Calculations on a Si dangling bond (backed by three Si, a centre of the Pb family) near the interface of SiO2 on Si0.75Ge0.25(110) strained to Si (0.7 Å into the Si0.75Ge0.25 from interface 2, total charge 0, reaction: Si• + HF → Si-F + H) with hybrid DFT (HSE06) (remark: one path at one site in one model; the released atom ends up bonded, not free; not checked against measurements) yield a relative energy of the initial state (zero: separated neutral dangling bond and HF gas molecule) of 0.45 eV, an E_TS − E(DB⁰) − E(HF, gas) of 1.46 eV and an energy of the final state with respect to the neutral dangling bond plus free HF of 0.27 eV.
With LC-ωPBE, we obtain for a Si dangling bond back-bonded to three Si atoms near the SiO₂/Si(001) interface (model 3) (0.8 Å into the Si from interface 2, total charge 0, reaction: Si• + HF → Si-F + H) (remark: one path at one site in one model; the released atom ends up bonded, not free; not checked against measurements) a relative energy of the initial state (zero: separated neutral dangling bond and HF gas molecule) of 0.06 eV and an E_TS − E(DB⁰) − E(HF, gas) of 1.35 eV.